[HSE06 ΔSCF on r2SCAN+rVV10 geometries] α-cristobalite SiO2(101) with 4.9 single silanols per nm², N atom (in ClH2NOV; bonded to 2 H and V; donating an H bond to O) of the adsorbed product of the step O-VOCl2* + NH3 → O-VOCl(NH2)* + HCl (earlier: VOCl3 binds at O-H and loses Cl as HCl), coverage 0.61 per nm² (remark: its lab check passed, but had no case like this; the product may have lower forms): N 1s core ionization energy (relative to the vacuum level of the surface with no adsorbate, calibrated using one experimental peak) = 404.27 eV
[r2SCAN+rVV10 with PBEsol's Born charges and ε∞] perovskite SrTiO3 with 4 Bi for Sr and 4 Sc for Ti in 8 formula units, one quasi-random cell, stress-free, space group Cc, pseudocubic axes a ≤ b ≤ c, single domain at 0 K and fixed strain (remark: this method missed its lab check; the cell is polar, so this may be a frozen ferroelectric's response; omits the quantum motion that keeps real SrTiO3 non-polar): εr along a between E = −1 and +1 MV/cm = 60.4, P_ind at 1 MV/cm along the less polarizable of +a and −a = 4.90 μC/cm2, a-axis stored energy density U at 1 MV/cm for the stiffer polarity = 2.41 J/cm³, induced polarization along the a axis at 1 MV/cm for the softer field polarity = 5.62 μC/cm2, a-axis stored energy density U at 1 MV/cm for the softer polarity = 2.87 J/cm³
[RPBE] Al substituting for Co at the coincidence interface of Si-terminated CoSi2(111) with Si-terminated 3C-SiC(111), 1.10 nm² of interface per solute atom, surface cell ratio 9:13, relative rotation 13.9°, residual SiC strain 1.5% / 1.5% (remark: the same calculation in r2SCAN missed its lab check; an idealized interface, with no sites tried inside the SiC): Rice-Wang strengthening energy per solute atom (positive = strengthening, negative = embrittling), solute remaining on the CoSi2 surface = -0.83 eV
[r2SCAN meta-GGA] HfSiO4 in I41/amd, interstitial Co, in the lowest form on its migration path (remark: a rival form or path lies close; the supercell may bias an open shell's anisotropy; not checked against measurements): minimum principal component of the elastic dipole tensor for q = 0 (positive = expansive) = 5.6 eV, intermediate principal elastic dipole component, charge 0 (sign convention: positive = expansive) = 9.4 eV, largest principal value of the elastic dipole tensor in charge state 0 (positive for lattice expansion) = 16.0 eV